Calculated properties

In on C's site next to a vacancy of C in C (Fd-3m) (in the lowest form on its migration path) was studied in r2SCAN meta-GGA (remark: depends on the cell's size; this method missed its lab check), where its V_rel (q = -2, EF = VBM) equals 11.2 Å³ and its defect relaxation volume in charge state -2 at EF = E_CBM equals 9.6 Å³. A pair made of Hf-site Mg and the O vacancy in polar orthorhombic HfO2 (Pca2_1, orthorhombic) (charge -1, spin 1/2, on the O site with 3 Hf at a mean 2.10 Å, about C1 symmetry, nucleus: O with 4 Hf at 2.10 to 2.32 Å, 2.2 Å from the atom with the most spin) was studied in HSE06 hybrid DFT (remark: the electron may be partly the host's own), where its oxygen-17 hyperfine interaction tensor eigenvalue closest to zero equals -13.1 MHz, its ¹⁷O HFC principal value Aii (second largest in magnitude) equals -13.4 MHz, its principal component of A(¹⁷O) with the largest absolute value equals -27.3 MHz and its core contribution to the ¹⁷O Fermi contact term equals 2.99 MHz. Sn on P's site in zinc-blende GaP (F-43m) (in its lowest form at each charge) was studied in r2SCAN meta-GGA (remark: the spin is unsure; not checked against measurements), where its lowest principal value of the elastic dipole tensor for q = +1, EF = E_VBM (positive = expansive) equals 6.7 eV, its median eigenvalue of Pij for q = +1 and EF = Ev (positive = lattice expansion) equals 6.7 eV and its largest principal value of the elastic dipole tensor in charge state +1 with the Fermi level at the VBM (positive for lattice expansion) equals 13.6 eV. The etch step (*N)3Si(NH2) + HCl(g) → (*N)3SiCl + NH3(g) (HCl replacing NH2) on NH2/NH-terminated β-Si3N4(10-10) (4.5 NH2/nm², 4.5 NH/nm²) (1.32 nm² supercell) was studied in rev-vdW-DF2//r2SCAN+rVV10 (remark: not checked against measurements; a proton is already shared or passed in the adsorbed state), where its E_ads = E(surface + reactant) − E(surface) − E(reactant) equals -1.47 eV. Within r2SCAN+rVV10, the band of the Ga-O stretch of O bonded to Ga and Hf (the higher in wavenumber of 2 such; one mode per cell) at the reacting site after the step Hf-O-H* + GaMe3 → Hf-O-GaMe2* + CH4 (earlier: HfCl4 binds at O-H and loses Cl as HCl, then H2O replaces the grafted group's Cl with OH, releasing HCl (three times)) on α-cristobalite SiO2(101) with 4.9 single silanols per nm² (1.6 nm² cell) (remark: not checked against measurements; the product may have lower forms) is found to have an IR intensity per cell with the field normal to the surface of 38 km/mol. Within r2SCAN+rVV10//rev-vdW-DF2, the elementary step SiH2I2* → SiHI2* + H* on the Ni/Si-terminated NiSi(111) surface precovered by 0.6 iPr-dad nm⁻² (1.54 nm² cell, iPr-dad: 1,4-diisopropyl-1,4-diazabutadiene) (remark: not checked against measurements; an adsorbed state may be short-lived) is found to have a surface reaction energy ΔE, each adsorbate in its own cell of -0.09 eV. A Zn atom (bonded to 4 O; 2.81 Å from the defect) at an O vacancy holding one H (charge +1; as H on metal; the missing O was bonded to 2 In and 2 Zn; nearest metals Zn at 2.0 Å, In at 2.2 Å, Zn at 2.3 Å, In at 2.4 Å and In at 2.8 Å) in indium zinc oxide (amorphous, 1 In per 5 Zn) was studied in LAK on r2SCAN geometries (remark: such values missed their lab check; a learned potential made the glass), where its ⁶⁷Zn C_Q equals -19.5 MHz. Within RPBE//rev-vdW-DF2, the reaction IrCp(CO)2* → Ir(cyclo[CCHCHCHCH])(CO)2* + H* on Ir(211) precovered with 7.7 CO per nm² (1.82 nm² cell) is found to have an ETS relative to the gas-phase reactant of 1.58 eV and a coverage-induced shift of the transition-state energy from its clean-surface value, both relative to the gas phase of 3.60 eV.